DFT results

| compound | case | functional | remark | energy of the segregated solute minus that of the solute on a substitutional site in bulk Ir [eV] |
|---|---|---|---|---|
| Ge at the Ir/SiO2 coincidence phase boundary, (111) plane of Ir against the O-terminated (0001) plane of α-quartz SiO2 | substitutional on Ir (0.3 Å from the interface plane, one solute per 0.83 nm²), 13:4 commensurate cells, misorientation 13.9°, SiO2 strains -0.4% and -0.4% | r²SCAN | not checked against measurements; an idealized interface, with no sites tried inside the SiO2; the partner has distorted; may depend strongly on the coverage | -1.31 |
| Ti segregant at the N-terminated Ir(111)/TiN(111) coincidence interface | substitutional on Ir (0.5 Å from the interface plane, one solute per 1.02 nm²), 16:13 commensurate cells, misorientation 13.9°, TiN strains 0.8% and 0.8% | r²SCAN | not checked against measurements; an idealized interface, with no sites tried inside the TiN | -0.59 |
| Pd in fcc Ir at the Σ = 11 symmetric tilt boundary, GB plane (113), rotation axis [1-10] | solute on the Ir site 1.3 Å away from the interface plane, boundary area of 0.86 nm² per solute atom | r²SCAN | this method missed its lab check | -0.14 |